First-principles data

PBEsol predicts that the band of the symmetric Si-N stretch of N bonded to two C and Si (mixed with the Si-C stretch of CH3 bonded to Si; symmetric N-C stretch of CH3 bonded to N; one mode per cell) at the reacting site after the step O-H* + SiMe2(NMe2)2 → O-SiMe(NMe2)2* + CH4 on (101)-oriented alpha-cristobalite SiO2 with 4.9 Q3 Si-OH surface sites per nm² (1.6 nm² cell) (remark: such values missed their lab check in r2SCAN+rVV10; the product may have lower forms; less sure, as it couples to atoms that were held) has a harmonic vibrational frequency of 555 cm^-1.
HSE06-D3(BJ)//r2SCAN+rVV10 predicts that the reaction N-SiH(NH2)2* + NH3 → N-Si(NH2)3* + H2 (co-reactant's ligand exchange; following N-H* + SiH2Cl2 → N-SiH2Cl* + HCl and then N-SiH2Cl* + NH3 → N-SiH2(NH2)* + HCl and then N-SiH2(NH2)* + NH3 → N-SiH(NH2)2* + H2; the grafted Si is bonded to one NH of the surface) on NH2/NH-terminated β-Si3N4(0001) (6.0 and 6.0 nm⁻², respectively) (1.50 nm² cell) has a theoretical HOMO–LUMO gap of the thin slab before reaction (including surface states) of 4.31 eV, an energy of the slab's highest occupied state with respect to vacuum prior to reaction of -5.19 eV, a slab LUMO energy relative to vacuum before the reaction step of -0.89 eV, a theoretical HOMO–LUMO gap of the thin slab at the TS (including surface states) of 3.73 eV, a theoretical thin-slab band gap with surface states for the product surface after any gaseous product has desorbed of 4.12 eV and a slab HOMO energy vs. vacuum after reaction (any gas-phase product removed) of -5.03 eV.
PBEsol on HSE06 geometries predicts that B on Al's site next to a vacancy of N in wurtzite AlN (P63mc) (charge +2, spin 1/2, about Cs symmetry) has a net unpaired spin on all aluminum atoms combined of 0.67 electrons, a net unpaired spin on all boron atoms combined of 0.04 electrons and a net unpaired spin on all nitrogen atoms combined of 0.29 electrons.
r2SCAN with a full core hole gives an O atom (neighbours Ga at 1.82 Å (which has 4 O), Zn at 1.86 Å (3 O), Zn at 1.88 Å (3 O); 3.32 Å from the defect) at an O vacancy (charge 0; the missing O was bonded to 1 In, 1 Ga and 1 Zn; nearest metals In at 1.7 Å, Ga at 1.7 Å, Zn at 2.4 Å, Ga at 3.0 Å and Zn at 3.7 Å) in amorphous InGaZnO4 of low density (4.75 g/cm³) (remark: such values missed their lab check; a learned potential made the glass) a shift in the O K-edge absorption threshold with respect to the same atom without the defect of -0.02 eV and a shift of the intensity-weighted mean energy of the O K-edge absorption vs. the same atom with the defect absent of 0.13 eV.
binary-encounter-Bethe (BEB) theory on G0W0 levels//ωB97X-D3(BJ) gives gaseous NbF5(thf) (name: pentafluoro(tetrahydrofuran)niobium) (remark: not checked against measurements) a k_ion (Maxwellian electrons, k_BT = 2 eV) of 1.2e-16 m³/s, a k_ion (Maxwellian electrons, k_BT = 3 eV) of 1.6e-15 m³/s, a k_ion (Maxwellian electrons, k_BT = 5 eV) of 1.5e-14 m³/s and a k_ion (Maxwellian electrons, k_BT = 10 eV) of 1.1e-13 m³/s.
HSE06 predicts that a N–Sr defect pair (NO–SrHf) in HfZrO4 (Pc) (polar orthorhombic phase, Hf and Zr in alternate (001) planes, charge +2, spin 1/2, on the O site with 2 Hf and 1 Zr at a mean 2.11 Å, about C1 symmetry, nucleus: Hf with 7 O at 2.01 to 2.35 Å and 1 N at 2.65 Å, 2.65 Å from the atom with the most spin) (remark: the isotropic part lacks core polarization) has an isotropic hyperfine coupling constant of ¹⁷⁷Hf of 3.21 MHz and a ¹⁷⁷Hf dipolar HFC A_dip (A∥ = A_iso + 2A_dip) of 0.63 MHz.
r2SCAN molecular dynamics gives the recoil ejection of F from the surface of (-111) surface of monoclinic HfO2, originally clean, then dosed with 0.8 HF per nm² (kick along the outward normal to the F atom, which has 2 F-Hf bonds to the surface and lies 0.81 Å below the highest atom, 1.31 nm² cell at 0 K, one trajectory after a recoil of 8.47 eV) (remark: the fragment may still share charge with the slab where its flight was stopped) a maximum restoring force on the F atom of 2.93 eV/Å, an upward displacement of the F atom at maximum force of 0.81 Å, a polar emission angle as the F comes clear of the surface of 14 degrees, an in-plane kinetic energy of F on leaving the surface of 0.12 eV, a substrate kinetic energy as the fluorine atom escapes from the surface of 0.35 eV and a displacement of the most displaced slab atom as the fluorine atom clears the surface of 0.26 Å.
PBEsol on r2SCAN geometries gives Cr at an interstitial site (Cr_{i}) in Mo3Si (Pm-3n) (remark: not checked against measurements) a dissolution energy of Cr, referenced to bulk Cr of 5.83 eV.
r²SCAN gives a Zn–vacancy defect pair (ZnGa–VAs) in zinc-blende GaAs (net spin 1 μB at charge +1 and 0 μB at charge 0, in a metastable form at charge 0) (remark: one charge is never the lowest (negative U); one charge would lose its carrier to a band) a generalised configuration coordinate offset ΔQ between the +1 and 0 charge states of 8.87 amu^½ Å and a largest single-atom relaxation between charge states +1 and 0 of 0.78 Å.
HSE06 gives a Sn atom occupying a Hf lattice site (SnHf) in hafnon (HfSiO4) (charge -1, spin 1/2, about D2d symmetry, nucleus: Si with 4 O at 1.61 to 1.63 Å, 3.65 Å from the atom with the most spin, mean of 4 alike) (remark: this charge is never the stable one; the isotropic part lacks core polarization) a ²⁹Si isotropic hyperfine coupling constant of -16.1 MHz and an axial spin-dipolar term b of the ²⁹Si A-tensor (A∥ = a_iso + 2b) of -1.41 MHz.
PBEsol + Landauer transport predicts that Ag-for-Si substitution at the (011) twin boundary of MnP-structure NiSi (3.01 solute atoms per nm²) (remark: the same calculation in r2SCAN missed its lab check on pure metals' clean boundaries; the solute hardly binds there; the solute's site lies off the boundary plane; may not be converged) has a Δγ_GB (specific resistance change from the clean GB) of 0.7 fΩ m², a resistance-area product of 2.48 fΩ m², a mean electron reflectance of 58.6 % and a Landauer G/A of 0.2363 ×10¹⁵ S/m².
r²SCAN predicts that an O atom (bonded to 1 In and 2 Ga; 3.60 Å from the defect) at interstitial H (charge -1; as H on metal; nearest metals Ga at 1.7 Å, In at 1.8 Å, Ga at 2.3 Å, In at 2.8 Å and Ga at 3.6 Å) in amorphous indium-gallium oxide (1:5 In:Ga) (remark: such values missed their lab check; a learned potential made the glass; usually not the lowest form at this charge) has a C_Q(¹⁷O) of 4.67 MHz and an asymmetry η_Q of the quadrupole coupling tensor of 0.78.